Calculated properties

vdW-DF2 predicts that VReS3Se (space group P3m1) (on the lattice of WReS3Se) (remark: doubtful: the cells may be in different spin or electronic states, so their differences needn't come from the stated change) has a density of states within about 0.2 eV of the Fermi level of 0.907 states/eV per atom.